Calculated properties

LiTaF₆ (lithium tantalum fluoride) [C2/m, No. 12] by DD-PBE0+SOC -> calculated electronic band gap 12.05 eV
InGa₂AlP₄ (indium gallium aluminum phosphide) [P-4m2, No. 115], +1% biaxial strain in the (001) plane by TM -> calculated electronic band gap 1.38 eV
GaAs [P4/nmm] by rev-vdW-DF2 -> calculated electronic band gap 0.00 eV [experiment: GaAs (ZnS type, F-43m): band gap 1.35 eV (298 K)]
Ti₃S₃Se₂Te [R3, No. 146] by GGA-PBEsol -> calculated electronic band gap 0.00 eV
B₂S₃ [Cmc2₁, No. 36] by HSE06 hybrid DFT -> calculated electronic band gap 3.13 eV [experiment: B2S3 (phase not stated): band gap 3.7 eV]
Ta₂Ni₃Ir intermetallic [R-3m, No. 166] by vdW-DF-C09 -> calculated electronic band gap 0.00 eV
SrO2 [Immm], at 10 GPa by optB88-vdW -> calculated electronic band gap 2.03 eV
W₂Ru₃Al₃ intermetallic [Amm2, No. 38] by DFT-LDA -> calculated electronic band gap 0.00 eV
cubic PbTiO₃ by GGA-PBEsol -> calculated electronic band gap 1.57 eV
AgHg₂AlTe₄ (silver mercury aluminum telluride) [I-42m, No. 121], at 1.5 GPa by evGW0@r²SCAN -> calculated electronic band gap 1.03 eV
AcScSeO₆ [P312, No. 149], on the lattice of AcScTeO6 by HSE12+SOC -> calculated electronic band gap 4.19 eV
NaScSe2 [I-42d] by vdW-DF-cx -> calculated electronic band gap 2.67 eV
V₃Pd₄ intermetallic [P6/mmm, No. 191] by HSE06 hybrid DFT -> calculated electronic band gap 0.00 eV
Y2VAsO8 [I-4m2] by r²SCAN+D3(BJ)-ATM -> calculated electronic band gap 3.85 eV
Mo₂WRu₃Ni₆ intermetallic [C2/m, No. 12], -3.6% biaxial strain in the (001) plane, other dimensions held by r2SCAN meta-GGA -> calculated electronic band gap 0.00 eV
MgAu₂ZnGa intermetallic [P3m1, No. 156] by HSE03 -> calculated electronic band gap 0.00 eV